LDA run on SnS2, freestanding sheet, bilayer, parallel stacking, S above subsurface S finished: CBM depth below vacuum = 5.42 eV
PBE+D3(BJ) run on WSSe, sheet, two layers, parallel, Se over W (remark: doubtful) finished: CBM depth below vacuum = 4.73 eV
LDA run on InGaSSe, sheet, two layers, turned 180°, Se over a hollow finished: CBM depth below vacuum = 4.92 eV